In the lab, unstrained SiC (4H, P63mc) shows a hole mass of 1 m_e (density-of-states). We ran r2SCAN+rVV10 on SiC (P6̄m2) (+3.6% (0001) biaxial strain, out-of-plane dimension fixed) (remark: doubtful) and found that its hole mass (harmonic mean over directions) is 0.735 m_e.